Calculated properties

HSE06 ΔSCF on r2SCAN geometries gives an As substitutional on Al in aluminium nitride (charge +2, atom: N with 1 As at 1.82 Å and 3 Al at 1.97 to 1.99 Å, 1.8 Å from the defect) (remark: such values missed their lab check) a ΔBE(N 1s) vs. defect-free bulk of 2.48 eV.

r2SCAN on HSE06 geometries gives interstitial N in C (space group Fd-3m) (charge 0, spin 1/2, about C2v symmetry, nucleus: C with 1 N at 1.27 Å and 2 C at 1.42 Å, with the most spin) an atomic spin population (Voronoi partitioning) of 0.685 electrons.

PBE0-D3(BJ)//ωB97X-D3(BJ) gives the gas-phase ion-pair formation e⁻ + CMe → C⁻ + CH3⁺ + e⁻ (remark: not checked against measurements) a minimum energy thermochemically required for the reaction at 0 K of 12.42 eV.

HSE06 + one-dimensional multiphonon theory predicts that the Pt interstitial in gallium mononitride (net spin moment: 0 μB for charge +2, 1 μB for charge +1) (remark: such values missed their lab check badly, and real capture can be far faster) has a hole trapping cross-section at 300 K, direct multiphonon mechanism, trap charge +1 before capture of 8.3e-18 cm², a hole trapping cross-section at 150 K, direct multiphonon mechanism, trap charge +1 before capture of 6.7e-19 cm², a hole trapping cross-section at 450 K, direct multiphonon mechanism, trap charge +1 before capture of 2.3e-17 cm², a direct multiphonon rate coefficient for hole capture at T = 300 K into the defect with initial charge q = +1 of 8.3e-11 cm³/s and a local Arrhenius activation energy of the cross-section for capturing a hole at charge +1, near 300 K of 0.08 eV.

HSE06 gives an O vacancy in a stack of monoclinic HfO2(010) sandwiched between TiN(001) electrodes (4-fold Hf-coordinated site in m-HfO2, 9.4 Å from the electrode's outermost plane at interface 2, 9.4×10¹³ cm⁻²) (remark: one site in one model) a defect charge state with E_F aligned to the electrode Fermi level of 0.00 e, an electrons donated by the defect to the electrode (Bader) of 0.00 and a shortest Hf-Hf distance across the vacancy of 3.41 Å.

ωB97M-V/SMD//B3LYP-D4 gives the first intermediate in the aqueous cleavage of the Si-Si bond of SiH2(OH)-Si(OH)3 (a cluster model of silicon) by OH⁻ (3 further explicit waters, etchant at 1 mol/L, associative path; at this point: adduct) a Si–Si(leaving group) Wiberg bond index of 0.85, an IAO charge on the central Si atom of 0.75 e and an intrinsic atomic orbital (IAO) charge of the departing silicon of 1.49 e.

ωB97X-D3(BJ) predicts that gaseous BCpCl2⁻ (doublet, anion of: dichloro(cyclopentadienyl)borane) has a minimum Hirshfeld spin population on any Cl atom of 0.02 and a highest Hirshfeld atomic spin density on any Cl atom of 0.03.

ωB97X-D3(BJ) predicts that the gas-phase reaction MoH2Cp2 + Si(OH)2(OSiH3)2 → MoH(OSi(OH)(OSiH3)2)Cp2 + H2 (second reactant: a molecular model of a geminal silanol; surface modeled: silica) has an entropy of activation at 298 K and 1 bar (singlet pathway, from separated reactants) of -196.6 J/(mol K) and a zero-point vibrational energy contribution to the enthalpy of activation from separated reactants along the singlet path of -5.9 kJ/mol.

ωB97X-D3(BJ) predicts that gaseous ZnH(OEt)⁺ (doublet, cation of: ethoxohydridozinc) has a Zn Hirshfeld charge of 0.67 e, a Hirshfeld net atomic charge of the lone H substituent at the central Zn of -0.06 e, a Hirshfeld charge of the OEt ligand of 0.39 e, an unpaired spin population on zinc from Hirshfeld analysis of 0.03, a Hirshfeld spin density on the terminal H of the central Zn atom of 0.00 and a Hirshfeld spin population on the ethoxy ligand of 0.98.

HSE06 on r2SCAN geometries predicts that an O atom (bonded to 3 In; 3.61 Å from the defect) at interstitial H (charge -1; as H on metal; nearest metals Zn at 1.8 Å, In at 1.9 Å, Ga at 2.9 Å, Zn at 3.1 Å and In at 3.1 Å) in amorphous indium gallium zinc oxide with an atomic ratio of In:Ga:Zn = 3:2:1 (remark: such values missed their lab check; a learned potential made the glass; usually not the lowest form at this charge) has an electric quadrupole coupling constant C_Q of the O-17 nucleus of 5.84 MHz.

PBEsol predicts that NiSi (space group Pnma) (MnP-type structure, axes b < a < c, in biaxial tension in (001), equal strains in the plane, free along its normal) (remark: the structure may change to another form before the highest stress; not well converged with the k-mesh, so an early peak may not be real) has a mean in-plane Cauchy stress at a biaxial strain of 9.5% of 13.9 GPa, a mean in-plane Cauchy stress at a biaxial strain of 10% of 14.0 GPa, a mean in-plane Cauchy stress at a biaxial strain of 12% of 15.4 GPa, a mean in-plane Cauchy stress at a biaxial strain of 14% of 15.5 GPa, a mean in-plane Cauchy stress at a biaxial strain of 14.5% of 15.6 GPa and a mean in-plane Cauchy stress at a biaxial strain of 15% of 15.5 GPa.

r2SCAN+rVV10 predicts that a C atom (in a molecule with no bond to the surface; bonded to 4 C) of intact adsorbed tBuCOOH on amorphous SiO2 with 4.1 OH groups/nm² (coverage = 0.69/nm2) (remark: one small patch, and a learned potential made the glass; the surface is metastable, as it has a lower form) has a minimum C–C bond length of 1.51 Å, a largest bonded C–C distance of 1.54 Å and a vertical offset Δz from the highest non-H atom of the pre-adsorption surface of 0.0 Å.